## alpha-CaZn2(PO4)2
HSE06 results
calculated direct gap E_g^dir: 5.94 eV